Sn2PbK2Se4 (space group C2/m)
functional: PBEsol
remark: doubtful
directional harmonic mean hole mass ⟨1/m_h*⟩⁻¹: 0.259 m0

Rb2PdBr3I (space group Amm2)
functional: PBEsol
remark: doubtful
directional harmonic mean hole mass ⟨1/m_h*⟩⁻¹: 2.238 m0

ThNa2As2 (space group P-3m1)
functional: r²SCAN
remark: doubtful
directional harmonic mean hole mass ⟨1/m_h*⟩⁻¹: 0.999 m0

Cu2ZrSe3 (space group P21/m)
functional: r²SCAN+D3(BJ)
remark: doubtful
directional harmonic mean hole mass ⟨1/m_h*⟩⁻¹: 0.766 m0

IrNbMg2 (space group F-43m)
functional: PBEsol
remark: doubtful
directional harmonic mean hole mass ⟨1/m_h*⟩⁻¹: 0.242 m0

Bi4Te4SeS (space group P2/m)
functional: r²SCAN+D3(BJ)
directional harmonic mean hole mass ⟨1/m_h*⟩⁻¹: 0.193 m0
G_Hill: 18.38 GPa
Hill Young's modulus E_H: 45.65 GPa
ΔH_mix relative to Bi2Te2Se (R-3m) and Bi2Te2S (R-3m): 2.284 meV/atom
Poisson's ratio ν_H in the Hill approximation: 0.242

Cu2BeCl4 (space group I-42m)
functional: PBEsol+U
directional harmonic mean hole mass ⟨1/m_h*⟩⁻¹: 1.248 m0

ordered GaTe0.5S0.5 (space group C2/m), nanosheet, number of layers: 2
functional: r²SCAN+D3(BJ)
directional harmonic mean hole mass ⟨1/m_h*⟩⁻¹: 2.394 m0